{"formula": "cobalt silicide (Co₂Si₃)", "sg": "P4̄c2, No. 116", "xc": "DFT-PBEsol", "formation energy from the elements [eV atom⁻¹]": -0.43}
{"formula": "As₂O₅ (arsenic anhydride)", "sg": "C2/c, No. 15", "experiment": "As2O5 (amorphous): formation enthalpy -925 kJ/mol, or -1.37 eV/atom (298.15 K)", "xc": "DFT (r2SCAN)", "remark": "doubtful", "formation energy from the elements [eV atom⁻¹]": -1.17}
{"formula": "Mg₂FeH₆ (dimagnesium iron hexahydride)", "sg": "Fm3̄m, No. 225", "experiment": "formation enthalpy -232.2 kJ/mol", "xc": "SCAN", "formation energy from the elements [eV atom⁻¹]": -0.37}
{"formula": "intermetallic Zr₂ScRu₃", "sg": "Immm, No. 71", "xc": "DFT (r2SCAN)", "formation energy from the elements [eV atom⁻¹]": -0.47}
{"formula": "intermetallic ZrVMoGa₄", "sg": "I4̄m2, No. 119", "xc": "DFT (r2SCAN)", "formation energy from the elements [eV atom⁻¹]": -0.42}
{"formula": "platinum nickel silicide (Pt₂NiSi)", "sg": "Fmmm, No. 69", "xc": "PET-OMat-S (machine-learned potential)", "formation energy from the elements [eV atom⁻¹]": -0.50}
{"formula": "barium hafnium phosphide (BaHfP₂)", "sg": "R3̄m, No. 166", "xc": "WC", "remark": "doubtful: it includes the strain energy of another functional's geometry", "formation energy from the elements [eV atom⁻¹]": -1.16}
{"formula": "CrV2WN4", "sg": "P3m1", "case": "P3m1 order with 14% unlike pairs", "xc": "DFT-PBEsol", "formation energy from the elements [eV atom⁻¹]": -0.97}
{"formula": "Zr3Ti3Sn2Ga", "sg": "P-62m", "xc": "hybrid DFT (HSE06)", "formation energy from the elements [eV atom⁻¹]": -0.55}
{"formula": "Pb₂MgNSb", "sg": "P4/mmm, No. 123", "xc": "RPA@r2SCAN", "formation energy from the elements [eV atom⁻¹]": 0.06}
{"formula": "intermetallic ZrPdNiAl", "sg": "P6̄m2, No. 187", "xc": "DFT (r2SCAN)", "formation energy from the elements [eV atom⁻¹]": -0.74}
{"formula": "Pd2Sn3", "sg": "P63/mmc", "xc": "rev-vdW-DF2", "formation energy from the elements [eV atom⁻¹]": -0.33}
{"formula": "lanthanum platinum tin silicide (LaPtSn₂Si)", "sg": "I4mm, No. 107", "xc": "OFR2", "formation energy from the elements [eV atom⁻¹]": -0.72}
{"formula": "SbGaF6", "sg": "R-3", "xc": "RPA@r2SCAN", "formation energy from the elements [eV atom⁻¹]": -2.48}
{"formula": "CoRu2Ni3GeSi5", "sg": "P4mm", "xc": "MACE-MPA-0 (machine-learned potential)", "formation energy from the elements [eV atom⁻¹]": -0.39}
{"formula": "tantalum molybdenum chromium nitride (Ta₂MoCrN₄)", "sg": "P6̄m2, No. 187", "xc": "DFT (r2SCAN)", "formation energy from the elements [eV atom⁻¹]": -0.70}
{"formula": "VTiTaC3", "sg": "Imm2", "xc": "PET-OMat-S (machine-learned potential)", "formation energy from the elements [eV atom⁻¹]": -0.67}
{"formula": "SrS4", "sg": "C2/c", "xc": "DFT-PBEsol", "formation energy from the elements [eV atom⁻¹]": -0.70}
{"formula": "ordered CdSe₀.₇₅Te₀.₂₅", "sg": "R3m, No. 160", "xc": "DFT (r2SCAN)", "formation energy from the elements [eV atom⁻¹]": -0.69}
{"formula": "intermetallic Sc₄CoPd₂Zn", "sg": "R3̄m, No. 166", "xc": "hybrid DFT (HSE06)", "formation energy from the elements [eV atom⁻¹]": -0.63}
{"formula": "Ag₃SiTe₄", "sg": "Pmn2₁, No. 31", "xc": "DFT-PBEsol", "formation energy from the elements [eV atom⁻¹]": -0.02}
{"formula": "Pb₃O₂Br₂", "sg": "C2/m, No. 12", "experiment": "Pb3O2Br2 (Pnma): formation enthalpy -738.06 kJ/mol", "xc": "DFT (LDA)", "remark": "doubtful: it includes the strain energy of another functional's geometry", "formation energy from the elements [eV atom⁻¹]": -1.16}
{"formula": "Mg₂Sn₂Se₃Te", "sg": "Amm2, No. 38", "xc": "r2SCAN+rVV10", "formation energy from the elements [eV atom⁻¹]": -0.68}
{"formula": "YHfNO₂", "sg": "I2₁2₁2₁, No. 24", "xc": "MACE-MPA-0 (machine-learned potential)", "formation energy from the elements [eV atom⁻¹]": -2.92}
{"formula": "KMnOSe", "sg": "P4/nmm, No. 129", "xc": "DFT (r2SCAN)", "remark": "not the ground state", "formation energy from the elements [eV atom⁻¹]": -1.03}
{"formula": "Ti₃PtS₆Se₂", "sg": "P3m1, No. 156", "xc": "r2SCAN+D3(BJ)", "formation energy from the elements [eV atom⁻¹]": -1.25}
{"formula": "intermetallic TaRh₂", "sg": "Cmmm, No. 65", "xc": "WC", "remark": "doubtful: it includes the strain energy of another functional's geometry", "formation energy from the elements [eV atom⁻¹]": -0.60}
{"formula": "ruthenium cobalt silicide (RuCo₃Si₈)", "sg": "Cmmm, No. 65", "xc": "PET-OMat-S (machine-learned potential)", "formation energy from the elements [eV atom⁻¹]": -0.39}
{"formula": "intermetallic Ta₄Mo₃", "sg": "P6/mmm, No. 191", "xc": "hybrid DFT (HSE06)", "formation energy from the elements [eV atom⁻¹]": -0.04}
{"formula": "NbB3", "sg": "R-3m", "xc": "hybrid DFT (HSE06)", "remark": "doubtful: it includes the strain energy of another functional's geometry", "formation energy from the elements [eV atom⁻¹]": -0.55}
{"formula": "zinc indium lead arsenide (ZnIn₂PbAs₄)", "sg": "I4̄2m, No. 121", "xc": "SG4", "formation energy from the elements [eV atom⁻¹]": -0.03}
{"formula": "ordered Hf₀.₅Ti₀.₅Te₂", "sg": "P2/c, No. 13", "xc": "DFT (LDA)", "remark": "doubtful: it includes the strain energy of another functional's geometry", "formation energy from the elements [eV atom⁻¹]": -0.74}